Within HSE06-D3(BJ)//r2SCAN+rVV10, Mo(CO)6 adsorbed on α-cristobalite SiO2(101) with 4.9 NH2 per nm² (1.63 nm² cell) (remark: not checked against measurements; the slab has a lower form; the surface is metastable, as it has a lower form) is found to have an energy of molecular adsorption, with negative values meaning bound of -0.56 eV.
Within rev-vdW-DF2//r2SCAN+rVV10, ZrCl4 adsorbed on a full inhibitor layer of (dimethylamino)trimethylsilane (bound by SiMe3(NMe2) + H* → SiC3H9* + C2H7N; 2.5 per nm²) on amorphous HfO2 with 6.7 OH per nm² (1.19 nm² cell) (remark: not checked against measurements; one patch of a glass that a learned potential made) is found to have an energy of molecular adsorption, with negative values meaning bound of -0.78 eV.
Within r2SCAN+rVV10, HfCl4 adsorbed on a full inhibitor layer of octylphosphonic acid (bound by OctPO3H2 + NH2* → PC8H18O3* + NH3; 4.3 per nm²) on amorphous Si3N4 with 4.3×10¹⁴ cm⁻² NH2 and 4.3×10¹⁴ cm⁻² NH (1.16 nm² cell) (remark: not checked against measurements; one patch of a glass that a learned potential made; the slab has a lower form) is found to have an energy of molecular adsorption, with negative values meaning bound of -0.44 eV.
Within r2SCAN+rVV10, SiH3(NSi2H6) adsorbed on a full inhibitor layer of butanethiol (bound by BuSH → C4H9S* + ½ H2; 6.1 per nm²) on bare (111) face of copper (1.48 nm² cell) (remark: not checked against measurements) is found to have an energy of molecular adsorption, with negative values meaning bound of -0.28 eV.
H2 adsorbed on a full inhibitor layer of (dimethylamino)dimethyl(octyl)silane (bound by SiMe2(nOct)(NMe2) → SiC12H28N* + ½ H2; 1.1 per nm²) on bare TiN(100) (1.78 nm² cell) was studied in optB88-vdW//r2SCAN+rVV10 (remark: r2SCAN+rVV10 missed its lab check on layers' densities and losses; the reference surface relaxed to a lower form), where its energy of molecular adsorption, with negative values meaning bound equals -0.03 eV.
Within rev-vdW-DF2//r2SCAN+rVV10, tris(tert-butoxy)(hydroxy)silane adsorbed on a full inhibitor layer of aniline (bound by aniline → C6H6N* + ½ H2; 2.7 per nm²) on bare (110) face of tungsten (1.48 nm² cell) (remark: not checked against measurements) is found to have an energy of molecular adsorption, with negative values meaning bound of -0.95 eV.
Bis(ethylcyclopentadienyl)ruthenium adsorbed on a full inhibitor layer of FC6H4NH2 (bound by FC6H4NH2 → C6H5NF* + ½ H2; 2.5 per nm²), less one molecule per cell, on bare Ru(0001) (1.57 nm² cell) was studied in r2SCAN+rVV10 (remark: not checked against measurements), where its energy of molecular adsorption, with negative values meaning bound equals -1.09 eV.